First-principles data

CaPO3F·2H2O (P-1) | r2SCAN+rVV10 | E_exf (unrelaxed layer) 57.6 meV Å⁻² | center-to-center distance between adjacent layers in the bulk 7.63 Å | shortest interlayer contact distance d_min 1.71 Å
C10H12AgF3N2O2 (P-1) | r2SCAN+rVV10 | E_exf (unrelaxed layer) 21.4 meV Å⁻² | center-to-center distance between adjacent layers in the bulk 6.00 Å | shortest interlayer contact distance d_min 2.26 Å